{"compound": "tetragonal ordered Ga0.5Al0.5N", "space_group": "P-4m2", "method": "PBEsol", "remark": "without LO-TO splitting", "maximum zone-center phonon frequency (no LO-TO splitting) [cm-1]": 767}